At the rev-vdW-DF2 level, an ordered monolayer of the phosphonic acid C6H7O3P (R-PO(OH)2 → RPO3H* + H*, R = phenyl, H* on a surface anion) on bare (101̄0) surface of GaN (coverage 2.43 molecules nm⁻², 2 per surface cell) (remark: not checked against measurements; protons moved, so the layer isn't quite the equation's product) shows a grafting energy per molecule from the vapour onto the ungrafted surface (favourable when negative) of -5.27 eV and a reaction energy per unit area relative to the uncoated surface and gas-phase molecules (negative = favorable) of -12.8 eV/nm².